First-principles data

SOCl$_2$ on hydroxylated α-quartz SiO$_2$(0001) with 9.7 geminal (Q2) silanols per nm², intact molecule, surface coverage 0.70 nm^-2; ωB97M-V//r²SCAN+rVV10 (remark: the same calculation in r2SCAN+rVV10 missed its lab check); adsorption energy (negative if bound) -0.41 eV